* (11-20) trigonal Zn3Mg9As4Te6 surface in P3m1: r2SCAN+rVV10 ionization potential 5.2 eV
* ThTiO4 in I41/a, (001) surface: r2SCAN ionization potential 7.0 eV
* (110) tetragonal CaGeN2 surface in I-42d: r2SCAN ionization potential 4.6 eV
* (100) orthorhombic barium metatantalate surface in Pbam: r2SCAN ionization potential 6.1 eV
* (10-14) rhombohedral MnMgO2 surface in R-3m: r2SCAN+U ionization potential 3.9 eV
* (100) monoclinic InPbTeI surface in C2/m: r2SCAN+rVV10 ionization potential 4.4 eV
* (0001) trigonal GeSbTe2I surface in P321: r2SCAN+rVV10 ionization potential 5.4 eV
* Al3BC3 in P-3c1, (11-20) surface: r2SCAN ionization potential 4.7 eV
* (0001) rhombohedral SnSrS2 surface in R-3m: r2SCAN ionization potential 4.8 eV
* KSiON in P212121, (100) surface: r2SCAN ionization potential 2.8 eV
* (100) monoclinic zirconium nitride fluoride surface in P2_1/c: r2SCAN+rVV10 ionization potential 5.6 eV
* (11-20) trigonal AlSiCN surface in P3m1: r2SCAN ionization potential 5.3 eV